Computed values

* Pt5ZnAs in P4/mmm, substitutional Al impurity at the As site, substituted fraction x = 1/4: DFT-r2SCAN lattice constant a 3.915 Å, lattice constant c 7.138 Å, mean distance from the doped site to its 8 nearest neighbours 2.511 Å, change in volume per atom -0.204 %
* KCuC2 in P42/mmc, substitutional Na impurity at the K site, substituted fraction x = 1/8: DFT-r2SCAN calculated widest gap near the Fermi level 2.014 eV, calculated gap between filled and empty levels 2.014 eV
* Mo2Zn(10-10) slab in P-3m1, 11.5 Å thick layer: DFT (LDA) calculated band gap 0.0 eV
* iron tetranitride in P-1, substitutional As impurity at the N site (3-fold site), substituted fraction x = 1/28: DFT-r2SCAN lattice constant a 2.959 Å, lattice constant b 3.819 Å, lattice constant c 3.837 Å, mean distance from the doped site to its 2 nearest neighbours 1.765 Å, change in volume per atom 4.931 %
* In2SeS in P2/m: DFT-HSE06 calculated smallest direct gap 1.956 eV, hole mass (harmonic mean over directions) 0.322 m_e
* PtCo5Al6 in Cmmm: GAM density of states within about 0.4 eV of the Fermi level 0.488 states/eV per atom, spin polarisation near the Fermi level 23.86 %, largest spin moment on one atom 0.476 μB
* Y3ScAl4 in P4/mmm: PET-OMat-S (machine-learned potential) bulk modulus 67 GPa
* TiCo6Sn6(10-11) slab in P6/mmm, 4.0 Å thick layer: DFT-r2SCAN density of states within about 0.2 eV of the Fermi level 0.624 states/eV per atom, spin polarisation near the Fermi level -32.85 %, largest spin moment on one atom 1.899 μB
* TiFeCuAl in F-43m: DFT-r2SCAN density of states within about 0.4 eV of the Fermi level 0.775 states/eV per atom
* RhIn2 in I4/mcm: OFR2 density of states within about 0.2 eV of the Fermi level 0.491 states/eV per atom
* CaZnSn in Pnma, (001) surface, 7.9 Å film: r2SCAN+SOC density of states within about 0.2 eV of the Fermi level 0.177 states/eV per atom
* FeRhNi2 in I4/mmm, neutral Rh vacancy, 36-atom cell, chemical potentials of the pure elements: MACE-MPA-0 (machine-learned potential) defect formation energy 1.6 eV
* CaH2F4 in Fddd, (010) surface, 5.0 Å film: DFT (LDA) electron affinity 2.0 eV
* Ir5ZnAl4 in P4/mmm: DFT-PBEsol (remark: without LO-TO splitting) top optical phonon 445 cm-1
* Co3Si in P63/mmc, substitutional Sb impurity at the Si site, substituted fraction x = 1/6: DFT-r2SCAN density of states within about 0.4 eV of the Fermi level 1.090 states/eV per atom
* ZrCoGa(10-10) slab in P-62m, 19.8 Å thick layer: PET-MAD-S 1.6 (machine-learned potential) surface energy 2.0 J/m2
* Heusler VCo2Ga, substitutional Ir impurity at the Co site, with 6.25% iridium: DFT-r2SCAN (remark: doubtful: the average over energy may be far from the value at the Fermi level itself, and can even change the other way) density of states within about 0.4 eV of the Fermi level 0.354 states/eV per atom, spin polarisation near the Fermi level 81.27 %
* NbFeP in Pnma: HISS calculated band gap 0.0 eV
* Rb2LiTiCl6 in P-3m1: MACE-MPA-0 (machine-learned potential) elastic constant C44 2.19 GPa, Poisson's ratio (Hill average) 0.333
* Ir2ZnGa in Fm-3m, neutral Ir vacancy, supercell size: 32 atoms: DFT-r2SCAN density of states within about 0.4 eV of the Fermi level 0.310 states/eV per atom
* Cu2HgSiS4(100) slab in I-42m, 5.4 Å thick layer: DFT-PBEsol ionization energy 5.7 eV
* Ti4BiSb3 in R3: DFT-PBEsol energy of formation -0.5 eV/atom
* ZrCoSi(100) slab in P4/nmm, 16.7 Å thick layer: DFT (LDA) density of states within about 0.2 eV of the Fermi level 0.802 states/eV per atom
* Sn3Ge5Se2Te6 in Cm, Sb substituting for Te (site 1 of 6), 1 in 18: DFT-r2SCAN substitution energy 0.7 eV